Simulation summary

Formula; Symmetry; System; Functional; Remark; Result
Sr2LuAsO6; C2/m; -; DFT-r2SCAN; doubtful; reciprocal of the direction-averaged inverse hole effective mass 2.068 m_e
1T-HfSe2; P-3m1; +4.5% uniaxial strain along [1-100]; r²SCAN+rVV10; -; "reciprocal of the direction-averaged inverse hole effective mass 0.552 m_e; elastic strain energy 17.84 meV atom⁻¹; uniaxial tensile stress (negative in compression) 5.018 GPa"
α-CdP2; -; biaxial ε_∥ = +2%, (100) plane; MVS; -; reciprocal of the direction-averaged inverse hole effective mass 0.566 m_e
MgBi2O4; C2/m; in the unit cell of CdBi2O4; DFT-PBEsol; doubtful; reciprocal of the direction-averaged inverse hole effective mass 1.006 m_e
Ga2SeSTe; Cc; -; optB88-vdW; doubtful; reciprocal of the direction-averaged inverse hole effective mass 0.503 m_e
C6Cl2N4S2; P2_1/c; external pressure of 4 GPa; r²SCAN+D3(BJ); -; reciprocal of the direction-averaged inverse hole effective mass 2.515 m_e
In2Te2S3; C2/m; -; optB86b-vdW; -; reciprocal of the direction-averaged inverse hole effective mass 0.240 m_e
BaMg2Si2O7; C2/c; -1% [100] uniaxial strain; r²SCAN+D3(BJ)-ATM+SOC; doubtful; reciprocal of the direction-averaged inverse hole effective mass 6.098 m_e